First-principles data

Ta2BeP [P21/m]
functional: r2SCAN
bulk resistivity times mean free path along the axis where the product is largest: 17.8 ×10⁻¹⁶ Ω m²

Zn3Cu6Si [P2_1/m]
functional: r2SCAN
bulk resistivity times mean free path along the axis where the product is largest: 15.6 ×10⁻¹⁶ Ω m²

LaCa4Sr [P4/mmm]
functional: r2SCAN
bulk resistivity times mean free path along the axis where the product is largest: 67.3 ×10⁻¹⁶ Ω m²
current spin polarisation P: -34 %

NiCu2Zn [P4/mmm]
functional: r2SCAN
bulk resistivity times mean free path along the axis where the product is largest: 18.5 ×10⁻¹⁶ Ω m²

Y6Rh2AsTe3 [C2/m]
functional: r²SCAN+rVV10
bulk resistivity times mean free path along the axis where the product is largest: 32.9 ×10⁻¹⁶ Ω m²

Sn2CuBa [Cmmm]
functional: r2SCAN
bulk resistivity times mean free path along the axis where the product is largest: 39.2 ×10⁻¹⁶ Ω m²

Ga2Ir2Ca3 [Pbcm]
functional: r2SCAN
bulk resistivity times mean free path along the axis where the product is largest: 56.9 ×10⁻¹⁶ Ω m²

Ba3Fe2AlO9 [P-3m1]
functional: r²SCAN+U
bulk resistivity times mean free path along the axis where the product is largest: 35.8 ×10⁻¹⁶ Ω m²
current spin polarisation P: -10 %